Calculated properties

With PBE+D3(BJ), we obtain for Cr substituting for W in WVS4 (space group P-6m2) (1 in 4) a substitution energy of 0.6 eV.
With SevenNet-l3i5+D3(BJ) (machine-learned potential), we obtain for Zn incorporated on the Ga sublattice (Zn_Ga) in Co3GaSnS2 (space group R-3m) (site fraction 1/4) a substitution energy of 0.6 eV.
With MACE-MPA-0+D3(BJ) (machine-learned potential), we obtain for Na incorporated on the Li sublattice (Na_Li) (next to 5 Li and 4 N) in Li16Nb2N8O (space group R-3) (site fraction 1/16) a substitution energy of 1.6 eV.
With SevenNet-0 (machine-learned potential), we obtain for Ge incorporated on the In sublattice (Ge_In) in Ag6InSn (space group P4/mmm) (site fraction 1/4) a substitution energy of 0.6 eV.
With DFT (LDA), we obtain for Zr incorporated on the Ti sublattice (Zr_Ti) (site 3 of 3) in Ti4Nb3Al9 (space group P4/mmm) (site fraction 1/8) (remark: doubtful: it includes the strain energy of another functional's geometry) a substitution energy of -0.2 eV.
With MACE-MPA-0 (machine-learned potential), we obtain for O substituting for Cl (site 3 of 3) in Cs5RbCl6 (space group P-3m1) (1 in 18) a substitution energy of 2.3 eV.
With SevenNet-0 (machine-learned potential), we obtain for P incorporated on the O sublattice (P_O) (next to 1 Ta) in YScTa2O8 (space group P2) (site fraction 1/16) a substitution energy of 6.7 eV.
With DFT-PBEsol, we obtain for W substituting for Ta (site 1 of 2) in TaN (space group P63/mmc) (1 in 16) (remark: doubtful: it includes the strain energy of another functional's geometry) a substitution energy of 1.3 eV.
Calculations on Pb substituting for Sb in Sc6FeSb2 (space group P-62m) (1 in 6) with DFT-PBEsol yield a substitution energy of 1.2 eV.
Calculations on Pb incorporated on the Sb sublattice (Pb_Sb) (site 2 of 2) in a sheet of GeSb2SeTe3 (in-plane ε_xx = ε_yy = +1%, 1/8 substitution) with DFT-PBE (remark: doubtful: it includes the strain energy of another functional's geometry) yield a substitution energy of -0.1 eV.
Calculations on Nb incorporated on the W sublattice (Nb_W) (site 2 of 3) in ordered W0.5Mo0.5Si2 (space group P2) (site fraction 1/6) with DFT-r2SCAN yield a substitution energy of -0.9 eV.
Calculations on Fe substituting for Pt in K2PtS2 (space group C2/m) (1 in 7) with PET-OMat-S (machine-learned potential) yield a substitution energy of 1.0 eV.